Formula  Symmetry  Case  Functional  Result  measured
CuFFeH₂O₃  P2₁/m  -  r2SCAN+U+rVV10  theoretical density 4.19 g/cc; E_hull (compound itself excluded from the hull) 61 meV per atom  -
Sn2GeO4  P21  -  r2SCAN+rVV10  theoretical density 5.91 g/cc; E_hull (compound itself excluded from the hull) 63 meV per atom; atomization energy per atom 4.81 eV/atom  -
C₂GaMo₃  P6₃/mmc  -  r2SCAN  theoretical density 8.71 g/cc; E_hull (compound itself excluded from the hull) 65 meV per atom; atomization energy per atom 5.93 eV/atom; DOS at the Fermi level 0.46 per eV per atom  -
As₂SeSn₄  P3̄m1  -  r2SCAN+rVV10  theoretical density 6.64 g/cc; E_hull (compound itself excluded from the hull) 47 meV per atom; atomization energy per atom 3.39 eV/atom; DOS at the Fermi level 0.42 per eV per atom  -
CrPa₂Si₂  C2/m  NM calculation  r2SCAN  theoretical density 10.22 g/cc; atomization energy per atom 5.46 eV/atom; DOS at the Fermi level 1.107 per eV per atom  -
SnSb2Te4  R-3m  -  r2SCAN+rVV10  theoretical density 6.37 g/cc; E_hull (compound itself excluded from the hull) 1 meV per atom; atomization energy per atom 2.90 eV/atom  density = 6.493 g/cm³ (trigonal, calculated from lattice parameters)
Bi₅ScSn₃  P6̄m2  -  r2SCAN+rVV10  theoretical density 8.64 g/cc; E_hull (compound itself excluded from the hull) 213 meV per atom; atomization energy per atom 3.02 eV/atom; DOS at the Fermi level 0.64 per eV per atom  -
MgTe₃Zn₂  P3₁  -  r2SCAN+rVV10  theoretical density 4.98 g/cc; E_hull (compound itself excluded from the hull) 15 meV per atom; atomization energy per atom 2.78 eV/atom  -
N₂ScV  P6₃/mmc  -  r2SCAN  theoretical density 5.31 g/cc; E_hull (compound itself excluded from the hull) 70 meV per atom; atomization energy per atom 6.27 eV/atom  -
Pt48B25N20  P-4  -  r2SCAN  theoretical density 16.03 g/cc; E_hull (compound itself excluded from the hull) 174 meV per atom; atomization energy per atom 6.10 eV/atom; DOS at the Fermi level 0.75 per eV per atom  -
FeGeMn₂  I4̄m2  -  r2SCAN  theoretical density 7.63 g/cc; atomization energy per atom 3.86 eV/atom; DOS at the Fermi level 0.441 per eV per atom  -
Al₂CaS₆Ta  P2/m  -  r2SCAN  theoretical density 3.65 g/cc; E_hull (compound itself excluded from the hull) 87 meV per atom; atomization energy per atom 4.91 eV/atom  -
BCoPd₄  C2/m  -  r2SCAN  theoretical density 10.34 g/cc; E_hull (compound itself excluded from the hull) 109 meV per atom; atomization energy per atom 4.65 eV/atom; DOS at the Fermi level 0.42 per eV per atom  -
Hf₄S₅  Amm2  NM calculation  r2SCAN+rVV10  theoretical density 8.79 g/cc; atomization energy per atom 6.45 eV/atom; DOS at the Fermi level 0.222 per eV per atom  -
BiNbO₅Sr  Pnma  -  r2SCAN+rVV10  theoretical density 7.05 g/cc; E_hull (compound itself excluded from the hull) 14 meV per atom; atomization energy per atom 5.84 eV/atom  -
GaMn₂Pd₂Zn  P4/mmm  -  r2SCAN  theoretical density 8.78 g/cc; E_hull (compound itself excluded from the hull) 47 meV per atom; atomization energy per atom 3.58 eV/atom; DOS at the Fermi level 0.41 per eV per atom  -
bismite (Bi₂O₃)  -  -  r2SCAN+rVV10  theoretical density 9.52 g/cc; atomization energy per atom 4.07 eV/atom  density = 9.2 g/cm³ (monoclinic), cohesive energy = 3.61 eV per atom (heats of formation)
NiTiW₂  F4̄3m  -  r2SCAN  theoretical density 13.41 g/cc; E_hull (compound itself excluded from the hull) 241 meV per atom; atomization energy per atom 6.30 eV/atom; DOS at the Fermi level 0.97 per eV per atom  -
Co₂Si  I4/mcm  -  r2SCAN  theoretical density 7.36 g/cc; atomization energy per atom 4.86 eV/atom; DOS at the Fermi level 0.275 per eV per atom  Co2Si (Pnma): density = 7.28 g/cm³ (273 K)
As₄Bi₃Sc  R3̄m  -  r2SCAN+rVV10  theoretical density 8.04 g/cc; E_hull (compound itself excluded from the hull) 117 meV per atom; atomization energy per atom 3.33 eV/atom; DOS at the Fermi level 0.00 per eV per atom  -
CoO₇SeW  P2₁  -  r2SCAN+U+rVV10  theoretical density 5.29 g/cc; E_hull (compound itself excluded from the hull) 116 meV per atom  -
BiNbSn₂  P1̄  -  r2SCAN+rVV10  theoretical density 8.97 g/cc; E_hull (compound itself excluded from the hull) 42 meV per atom; atomization energy per atom 4.14 eV/atom; DOS at the Fermi level 0.41 per eV per atom  -
BiCo₂GaO₅  Pbca  -  r2SCAN+U+rVV10  theoretical density 6.81 g/cc; E_hull (compound itself excluded from the hull) 57 meV per atom  -
Cr₃Tb₃Te₄  P4mm  -  r2SCAN  theoretical density 7.65 g/cc; E_hull (compound itself excluded from the hull) 389 meV per atom; DOS at the Fermi level 0.41 per eV per atom  -